First-principles data

Sn$_2$SrTe$_3$ [Immm] / EV93 (remark: doubtful) / average electronic part of the relative permittivity: 20.09 / directionally averaged long-wavelength refractive index: 4.482
CoNb6 [I4/mmm] / TASK / density of electronic states g(E) within roughly 0.2 eV on either side of the Fermi level: 0.975 states/eV per atom